Simulation summary

According to r²SCAN+rVV10, orthorhombic Rb₃AsSe₄ [Pnma, no. 62] has a total magnetic moment per atom of 0.00 μB per atom.